Task: estimate the RPBE//rev-vdW-DF2 result for the reaction Ni(dmap)2* → Ni(dmap)* + dmap* on Al/Ni-terminated NiAl(110) precovered with 1.2 dmap per nm² (1.64 nm² cell, dmap: 1-dimethylamino-2-propoxide) (remark: the layer has a lower arrangement that the search missed; the search may have missed a lower arrangement of the layer; any barrier to entering the layer is left out; DFT didn't follow the whole path).
Answer: transition-state energy relative to the gas-phase reactant 0.97 eV

Q: What does RPBE//rev-vdW-DF2 give for the reaction Ir(CH2CHCH2)3* → Ir(CH2CHCH2)2(CH2CHCH)* + H* on Ir(111)?
A: The transition-state energy relative to the gas-phase reactant is 0.90 eV.

Q: What does r2SCAN+rVV10//rev-vdW-DF2 give for the reaction SiH3CH3* → SiH2CH3* + H* on Si-terminated PtSi(011) (axes b < a < c) precovered with 7.6 F per nm² (1.58 nm² cell) (remark: the same calculation in rev-vdW-DF2 missed its lab check on clean surfaces' barriers; the layer has a lower arrangement that the search missed; the saddle has no imaginary mode on a rigid slab; the surface itself rearranges; counts from the reactant's rearranged layer; the top may be too high, as its layer is in a higher form than the reactant's; may include a further rebuilding of the surface; any barrier to entering the layer is left out)?
A: The transition-state energy relative to the gas-phase reactant is 0.11 eV.

Q: What does r2SCAN+rVV10//rev-vdW-DF2 give for (CH3)3CN ligand loss, Mo((CH3)3CN)2(N(CH3)2)2* → Mo((CH3)3CN)(N(CH3)2)2* + (CH3)3CN*, on the (321) surface of molybdenum carrying 9.0 preadsorbed NH per nm² (1.67 nm² surface supercell) (remark: the same calculation in rev-vdW-DF2 missed its lab check on clean surfaces' barriers; the barrier may be far too high, as the path may not begin at the reactant's lowest pose; the layer rearranges into a higher form than its reference, and a lower one may exist; the search may have missed a lower arrangement of the layer; DFT didn't follow the whole path)?
A: The transition-state energy relative to the gas-phase reactant is -0.02 eV.

Task: estimate the optB88-vdW//rev-vdW-DF2 result for the dissociation of adsorbed HCOOH into adsorbed HCOO and H on C2H5-precovered Ru(10-15) (5.9 C2H5 per nm²) (1.35 nm² surface supercell) (remark: the same calculation in rev-vdW-DF2 missed its lab check on clean surfaces' barriers; the layer has a lower arrangement that the search missed; the layer rearranges into a higher form than its reference, and a lower one may exist; the search may have missed a lower arrangement of the layer; any barrier to entering the layer is left out).
Answer: transition-state energy relative to the gas-phase reactant -0.24 eV

Task: estimate the RPBE//rev-vdW-DF2 result for the reaction CH3OH* → CH3* + OH* on Rh(211) precovered with 1.7 hfac per nm² (1.78 nm² cell, hfac: hexafluoroacetylacetonate) (remark: the layer has a lower arrangement that the search missed; the search may have missed a lower arrangement of the layer; any barrier to entering the layer is left out).
Answer: transition-state energy relative to the gas-phase reactant 1.09 eV

Task: estimate the rev-vdW-DF2 result for the reaction SiH3N(CH3)2* → N(CH3)2* + SiH3* on Si-terminated C54-TiSi2(111) precovered with 3.9 (Cp) per nm² (1.82 nm² surface supercell) (remark: this method missed its lab check on clean surfaces' barriers; the layer has a lower arrangement that the search missed; the surface itself rearranges; the layer rearranges into a higher form than its reference, and a lower one may exist; getting through the layer probably has a higher barrier).
Answer: transition-state energy relative to the gas-phase reactant 0.69 eV

Q: What does rev-vdW-DF2 give for the reaction Co(iPr-amd)2* → Co(CH3CH(CH2)NC(CH3)NCH(CH3)CH3)(iPr-amd)* + H* on Co/Si-terminated CoSi(100) precovered with 3.8 I per nm² (1.56 nm² cell, iPr-amd: N,N'-diisopropylacetamidinate) (remark: this method missed its lab check on clean surfaces' barriers; the barrier may be too high, as the path starts above the reactants' lowest state; the search may have missed a lower arrangement of the layer; any barrier to entering the layer is left out)?
A: The transition-state energy relative to the gas-phase reactant is -1.05 eV.